Simulation summary

crystal & space group & functional & B0 [GPa] \\
\hline
ThNi2Zn3 & P6/mmm, no. 191 & DFT (r2SCAN) & 127 \\